Simulation summary

r2SCAN run on BeNiF6 in R-3 finished: net spin moment = 0.00 μB/atom
r2SCAN run on BiC2O4F in C2/m finished: net spin moment = 0.00 μB/atom
r2SCAN run on Na2GeTeO6 in R3 finished: ρ_calc = 4.74 g/cc, formation energy with respect to competing phases = -44 meV per atom, atomisation energy per atom = 4.22 eV/atom
r2SCAN run on KZnCO3F in P-6 finished: static ε_r = 6.5
r2SCAN run on AlBeRe3Si4 in P4/nmm finished: ρ_calc = 10.26 g/cc, atomisation energy per atom = 5.86 eV/atom, DOS at the Fermi level = 0.07 per eV per atom
r2SCAN run on Li3AgCr2O8 in C2 finished: computed bandgap energy = 1.72 eV
r2SCAN run on α-NbO5P finished: ε_∞ = 3.81, lowest zone-center optical phonon frequency = 72 cm⁻¹, ω_max(Γ) with LO–TO splitting = 1227 cm⁻¹
r2SCAN, of the electrons alone, at long wavelengths run on ZrS3C2N2 in C2/m finished: Δn = 0.769, index of refraction (n) = 2.364